DFT results

Crystal	Case	Functional	Remark	Quadrupole coupling constant CQ(²⁷Al) [MHz]	Voronoi spin population of the atom [electrons]
aluminum nitride	Li_Al-Ge_Al, charge +1, spin 1, about C1 symmetry, nucleus: Al with 4 N at 1.86 to 1.90 Å, 4.61 Å from the atom with the most spin	DD-PBE0 on HSE06 geometries	the ground state is unsure	-4.00	-0.002